{"formula": "hydrogen interstitial (H_i) in a-In-Ga-Zn-O with In:Ga:Zn = 3:1:2", "case": "structure 3, 168 atoms per cell", "xc": "HSE06 (relaxed in HSE06) + transition-state theory with r2SCAN prefactors", "remark": "a learned potential made the glass; the activation energy is too high, to judge by measurements; corrected for the glass's own relaxation", "log10 of the defect's diffusivity in cm²/s (charge +1, at 100 °C)": -18.1, "log10 of the defect's diffusivity in cm²/s (charge +1, at 200 °C)": -14.5, "log10 of the defect's diffusivity in cm²/s (charge +1, at 300 °C)": -12.2, "log10 of the defect's diffusivity in cm²/s (charge +1, at 400 °C)": -10.6}